Calculated properties

compound, symmetry, system, functional, remark, result
cubic GdScFe₄, F-43m, -, PBEsol, not the ground state, unit-cell edge length a 6.991 Å
thallium monoiodide, -, 2D slab, PBEsol, -, EA 2.73 eV
SiGe, P63mc, -, SevenNet-0 (machine-learned potential), -, formation enthalpy -0.01 eV per atom
hexagonal Ba₄Nb₂O₉, P6₃/m, "La atom occupying a Ba lattice site (site 3 of 3), 1 of 8 replaced", PBE, doubtful, total magnetic moment per cell 0.267 μ_B; maximum site-projected spin moment 0.063 μ_B
monoclinic PdCu₅, C2/m, -, PET-MAD-S 1.6 (machine-learned potential), -, cell volume per atom 12.2 Å3/atom
zinc-blende GaSb, F-43m, "In substituting for Ga, 1 in 16", PBE, -, computed occupied-unoccupied gap 0.000 eV
tetragonal Sr₂ZrSnO₆, I4/m, "Bi atom occupying a Sr lattice site, 1 of 6 replaced", PBEsol, -, substitution energy 5.97 eV
(11-20)-oriented trigonal GaAl₂P₃ surface, P3m1, 5.8 Å thin film, HSE06@PBE, -, computed Eg 1.16 eV